crystal & symmetry & system & method & remark & result \\
\hline
Hf3Co8Ga & R3m & (01-12) surface & r2SCAN meta-GGA & on the HfGa side of (01−12), O next to Hf, H to Co and Hf & H2O dissociation barrier relative to the adsorbed molecule at the r2SCAN level 0.25 eV; r2SCAN TS energy for H2O dissociation relative to the gas-phase molecule and clean surface -0.884 eV; E_ads(dissociated H2O, adjacent fragments, r2SCAN) -2.85 eV \\
RuBe3 & I4/mmm & (112) surface & r2SCAN meta-GGA & on (112), nearest to Be & H2O dissociation barrier relative to the adsorbed molecule at the r2SCAN level 0.30 eV; r2SCAN TS energy for H2O dissociation relative to the gas-phase molecule and clean surface -0.238 eV \\